Crystal  Case  Functional  Remark  Electrostatic potential step with 3×10¹³ electrons per cm² [mV]
a 4-layer stack of WS2 in AbA BcB AbA BcB stacking  sites lettered from the bottom, anions in capitals, doped by two symmetric gates, carriers at 300 K, atoms held fixed, steps are vacuum above minus below, each extrapolated to the plane midway between the outermost atoms  DFT (LDA)  the same calculation in r2SCAN+rVV10 missed its lab check  -53.0